Calculated properties

At the transition-state theory on rev-vdW-DF2//r2SCAN+rVV10 (no better than guessing on published processes) level, the initial uptake of HfCl4 after the inhibitor C6H6 (100 Pa; a layer with a one-molecule gap in each cell wherever it stays) on W(110) (clean) vs. a-SiO₂ (4.1 OH nm⁻²) (precursor gas at 10 Pa) (remark: this method missed its lab check on sticking probabilities; first steps on ideal surfaces, not a film's selectivity; one patch of a glass that a learned potential made; the slab has a lower form; this approach missed its lab check on selectivity; uptake on W(110) may be too high) shows a log10 of the uptake rate ratio of W(110) to SiO₂ at 150 °C of 0.1, a log10 of the uptake rate ratio of W(110) to SiO₂ at 250 °C of 0.4 and a log10 of the uptake rate ratio of W(110) to SiO₂ at 350 °C of 1.0.